DFT results

Within r²SCAN, the (100) surface of ScMoGaGe3 (C2) is found to have an E$_{surf}$ of 1.22 J/m2.

Within QSGW with the vertex, 2H-SiC (P63mc) is found to have a quasiparticle band gap from QSGW including vertex corrections of 3.70 eV and a lowest direct QP bandgap (QSGW incl. vertex correction) of 5.51 eV. Experimentally, SiC (P63mc) has a band gap of 3.2 eV (2H). Experimentally, SiC (3C, F-43m) has a smallest direct gap of 6.0 eV (298 K).

Within r²SCAN, alpha-thorium is found to have a density of 12.04 g/cm3, an energy of cohesion of 5.94 eV/atom and a DOS at E$_{F}$ of 1.155 per eV per atom. In the lab, Th (Fm-3m) shows a density of 11.66 g/cm³ (fcc, 293 K) and a cohesive energy of 575 kJ/mol (enthalpy of atomization).

Within r²SCAN, SnNa$_{2}$Se$_{2}$ (P2/c, no. 13) is found to have a net magnetic moment μ of 0.00 Bohr magnetons per atom.

Within r²SCAN, the (116) surface of Zr2ZnGa5 (I-4m2) is found to have an electron work function of 4.12 eV.

InCuSi$_{2}$P$_{4}$ (I-4, no. 82) was studied in DD-r²SCANH with spin-orbit coupling, where its calculated VBM–CBM gap equals 1.61 eV.

Within the study of a defect (r²SCAN+rVV10, against HSE06's band edges), interstitial H in ZrIBr2 (Pmmn) is found to have a defect formation energy (DFE) with E$_{F}$ at the center of the band gap, under defect-favoring growth conditions of 0.92 eV.

the Co$_{2}$Hf (10-11) surface (P6$_{3}$/mmc, no. 194) was studied in r²SCAN, where its E$_{surf}$ equals 2.53 J/m2.

Within r²SCAN, Ti9Ta11Ge8C16 (R-3m) is found to have a bulk elastic modulus of 218 GPa.

Within r²SCAN, Pd$_{3}$As$_{4}$P$_{2}$ (Pca2$_{1}$, no. 29) is found to have a density of 6.99 g/cm3, an energy relative to competing phases of 67 meV/atom, an energy of cohesion of 3.72 eV/atom and a DOS at E$_{F}$ of 0.21 per eV per atom.

Hf$_{6}$CsTe$_{2}$ (Cmce, no. 64) was studied in r²SCAN+rVV10, where its cell volume per atom equals 25.5 Å^3/atom.

Within r²SCAN+rVV10, Ag$_{10}$Te (P4/nmm, no. 129) is found to have an elastic shear modulus of 22 GPa and a Young modulus of 62 GPa.